{"formula": "(112̄0)-oriented SnPb₄S₂Se₃ surface", "sg": "R3̄m, no. 166", "case": "8.6 Å film", "xc": "revTPSS", "remark": "doubtful: it includes the strain energy of another functional's geometry", "surface formation energy [J/m^2]": 0.31}
{"formula": "ZrTiNbN3", "sg": "Imm2", "case": "(010) surface, 4.4 Å film", "xc": "DFT (PBE)", "work function Φ [eV]": 2.71}
{"formula": "PbC2O4", "sg": "P-1", "case": "sheet, 2 layers", "xc": "rev-vdW-DF2", "VBM depth below vacuum [eV]": 5.90}
{"formula": "NbWReS6", "case": "sheet", "xc": "DFT (LDA)", "VBM depth below vacuum [eV]": 5.99}